DFT results

CaYb(CN2)Cl2 in Cm by r2SCAN shifted to the HSE06 gap with spin–orbit coupling => refractive index at 589 nm at 26° to the c axis 1.92, real part of the refractive index for E ∥ b at 589 nm 1.95, refractive index for 589 nm light polarised at an angle of 18° to the a-axis 2.19
monoclinic PbEuI4 (lead europium iodide) in P2/m by r2SCAN+rVV10 shifted to the HSE06 gap => refractive index (589 nm, nearly ⊥ bc plane) 2.11, refractive index at 589 nm at 4° to the c axis 2.16, real part of the refractive index for E ∥ b at 589 nm 2.18